Simulation summary

DFT-LDA gives the (110) surface of TaIrSi [Pnma] (9.7 Å film) a mean density of states in a window of roughly ±0.2 eV centred on EF of 0.612 states/eV per atom.
BEEF-vdW predicts that BaGa2Si2 (110) [Cmcm, #63] (11.9 Å slab) (remark: doubtful) has a mean density of states in a window of roughly ±0.2 eV centred on EF of 0.314 states/eV per atom.
BEEF-vdW gives Pd6Cu5Ge (010) [Cmmm, #65] (18.9 Å slab) (remark: doubtful) a mean density of states in a window of roughly ±0.2 eV centred on EF of 0.323 states/eV per atom.
HSE06 hybrid DFT gives the (110) surface of Hf2AgCu [P4mm] (7.0 Å film) a mean density of states in a window of roughly ±0.2 eV centred on EF of 0.547 states/eV per atom.
vdW-DF-C09 predicts that YScIr (001) [Pnma, #62] (12.8 Å slab) has a mean density of states in a window of roughly ±0.2 eV centred on EF of 0.959 states/eV per atom.
DFT (PBEsol) gives LaO (110) [I-43m, #217] (10.5 Å slab) a mean density of states in a window of roughly ±0.2 eV centred on EF of 0.754 states/eV per atom.
r2SCAN meta-GGA gives Ta4Mo3 (0001) [R-3m, #166] (13.1 Å slab) a mean density of states in a window of roughly ±0.2 eV centred on EF of 0.847 states/eV per atom.
r2SCAN meta-GGA predicts that L12 Co3Pd (111) (6.2 Å slab) has a mean density of states in a window of roughly ±0.2 eV centred on EF of 0.898 states/eV per atom, a spin polarisation of the electronic states near the Fermi level of -70.60 % and a maximum spin magnetic moment on a single atom of 2.056 μ_B.
DFT (PBEsol) gives Y3AlSe2 (001) [Immm, #71] (12.7 Å slab) a mean density of states in a window of roughly ±0.2 eV centred on EF of 0.240 states/eV per atom.
HSE06 hybrid DFT gives ScTiIrNi (110) [F-43m, #216] (8.8 Å slab) a mean density of states in a window of roughly ±0.2 eV centred on EF of 0.541 states/eV per atom.
HSEsol gives the (110) surface of Y2CoZn [P4/mmm] (9.6 Å film) a mean density of states in a window of roughly ±0.2 eV centred on EF of 0.564 states/eV per atom, a spin polarisation of the electronic states near the Fermi level of -1.93 % and a maximum spin magnetic moment on a single atom of 1.723 μ_B.
DFT (PBEsol) predicts that a film with its surfaces parallel to the (001) planes of ThN (slab thickness of about 13 Å) has a mean density of states in a window of roughly ±0.2 eV centred on EF of 0.427 states/eV per atom.
DFT (PBEsol) predicts that VTlF2 (11-20) [R-3m, #166] (6.5 Å slab) has a mean density of states in a window of roughly ±0.2 eV centred on EF of 0.429 states/eV per atom, a spin polarisation of the electronic states near the Fermi level of 44.96 % and a maximum spin magnetic moment on a single atom of 2.256 μ_B.
DFT (PBEsol) predicts that Ir2Ni5Ga (110) [Fmmm, #69] (6.3 Å slab) has a mean density of states in a window of roughly ±0.2 eV centred on EF of 1.476 states/eV per atom, a spin polarisation of the electronic states near the Fermi level of -19.33 % and a maximum spin magnetic moment on a single atom of 0.514 μ_B.
DFT (PBEsol) gives Pd7In (100) [I4/mmm, #139] (7.8 Å slab) a mean density of states in a window of roughly ±0.2 eV centred on EF of 1.309 states/eV per atom.
DFT (PBEsol) gives Zr3CoGe2 (100) [Pnma, #62] (5.3 Å slab) a mean density of states in a window of roughly ±0.2 eV centred on EF of 1.020 states/eV per atom.